Computed values

GGA-PBEsol run on WIr (space group Pm-3m) finished: DOS within ~0.2 eV of E_F = 1.607 states/eV per atom, average Fermi velocity = 4.428 10⁵ m/s
PET-OMAD-S (machine-learned potential) run on B2AsSb (space group P3m1), -0.8% biaxial strain in the (0001) plane finished: volume = 15 A^3/atom
GGA-PBE run on Sc3GaN4 (space group P4/mmm) finished: min. optical phonon freq. at Γ (imag. as negative) = -60.28 cm⁻¹
PET-OMat-S (machine-learned potential) run on CuFeSe2 (space group R-3m), initial symmetry R-3m (remark: without LO-TO splitting) finished: maximum zone-center phonon frequency (no LO-TO splitting) = 205 cm⁻¹
DFT-LDA run on Ga2ScIn3N6 (space group C2) finished: directionally averaged hole effective mass (harmonic mean) = 0.631 mₑ
SevenNet-l3i5 (machine-learned potential) run on HfVSiGe (space group Pmm2) (remark: doubtful: it relaxed to a cell whose proportions differ from the given one's by over 8%; without LO-TO splitting) finished: maximum zone-center phonon frequency (no LO-TO splitting) = 385 cm⁻¹
r²SCAN run on Ge2N2O (space group Cmc2_1), uniaxial strain ε = -0.5% along [001] finished: distance from N to its farthest first-shell neighbor = 1.833 Å, avg. transverse strain ε_T = 0.058 %
GGA-PBE run on ZrTi3O8 (space group P-4m2), external pressure of 16 GPa finished: volume = 11 A^3/atom